WSi₂ (P6/mmm) / DFT-LDA / lowest optical phonon at the zone centre (negative if imaginary) -128.8 cm⁻¹
MnB2 (P6/mmm) / r2SCAN meta-GGA (remark: not the ground state) / net magnetic moment 0.97 μB/atom; vs experimental value: saturation moment per atom 0.0833 μB (AlB2 type, bulk magnetic measurements)
SiSn (P-6m2) / HSE06 hybrid DFT (remark: doubtful: the step to a band edge, which was taken from another method's bands, may not hold here) / theoretical band gap 0.56 eV
Fe₂In (Cmmm) / DFT (PBEsol) (remark: not the ground state) / volume 14.0 Å³/atom
AuGa₂ (Fm3̄m) / r2SCAN+D3(BJ) / density of states within about 0.2 eV of the Fermi level 0.285 states/eV per atom / mean Fermi velocity 11.66 10⁵ m/s / shear modulus (Hill average) 9.90 GPa / Young's modulus (Hill average) 28.64 GPa / elastic constant C11 102.6 GPa / elastic constant C12 83.69 GPa
CsTlP₂S₆ (Imm2), -1.2% biaxial strain parallel to (100) / DFT (PBE) / theoretical smallest direct gap 1.692 eV
Li8GeO6 (R-3), -0.8% biaxial strain in the (0001) plane / HSE06 hybrid DFT / theoretical smallest direct gap 6.119 eV
GdLa₂Cd₂As₆ (C2/m) / PBE+U / formation energy -0.86 eV/atom
Si₂CGe (P3m1), +0.5% biaxial strain parallel to (0001) / DFT (PBEsol) / strain normal to the (0001) plane -0.205 %
BaPbTi₂O₆ (P4/mmm), -1.5% biaxial strain parallel to (001) / DFT (PBEsol) / strain normal to the (001) plane 1.183 %
Nb2Pt3SSe9 (P3m1) / optB88-vdW (remark: doubtful: it includes the strain energy of another functional's geometry) / formation energy -0.50 eV/atom
HfS₂, two-dimensional (2D) nanosheet / PET-MAD-S 1.6 (machine-learned potential) / mean in-plane Young's modulus of the sheet 72.07 N/m